| formula | system | method | remark | thermodynamic charge-state transition energy (+2/+1) measured from the valence band top of amorphous In2O3 [eV] |
|---|---|---|---|---|
| Ti_In near the a-HfO2/a-In2O3 interface | 3.0 Å deep in a-In2O3, measured from interface 1 | r2SCAN | one site in one model; a metastable level in HSE06; the glass itself may hold the carrier | 0.23 |